{"formula": "MnCu2N2", "sg": "R-3m, no. 166", "xc": "r²SCAN", "shear modulus of elasticity [GPa]": 50, "Young's modulus [GPa]": 135}
{"formula": "KY6Si7", "sg": "Cmcm", "xc": "r²SCAN", "shear modulus of elasticity [GPa]": 45, "Young's modulus [GPa]": 107}